Simulation summary

HSE06 gives a nickel interstitial (Ni_i) in wurtzite GaN in #186 (charge +1, spin 1/2, about Cs symmetry, nucleus: Ga with 4 N at 1.89 to 2.05 Å and 1 Ni at 2.42 Å, 2.42 Å from the atom with the most spin) (remark: the isotropic part lacks core polarization) a ⁶⁹Ga isotropic hyperfine coupling of -13.6 MHz and a dipolar hyperfine coupling T(⁶⁹Ga) (A∥ = A_iso + 2T) of -0.61 MHz.